Al4C2SeS in I-4, (110) surface, top layer Al, then CSe, from the bulk band edges by HSE06 => ionization potential 6.3 eV
half-Heusler TmNiBi, (110) surface, top layer TmNiBi, then TmNiBi, from the bulk band edges by HSE06 (remark: 4f levels left out) => ionization potential 3.6 eV